Computed values

- tetragonal Ti2CuGa [P4/mmm, #123]: r²SCAN smallest cell that fits ZnO(0001) within 2% 109 Å², strain at the best simple match to ZnO(0001) 2.2 %
- orthorhombic TaAl2 [Pnma, #62]: r²SCAN smallest cell that fits ZnO(0001) within 2% 54 Å², strain at the best simple match to ZnO(0001) 15.4 %
- Y6CN2 [C2/m]: r²SCAN smallest cell that fits ZnO(0001) within 2% 145 Å², strain at the best simple match to ZnO(0001) 9.1 %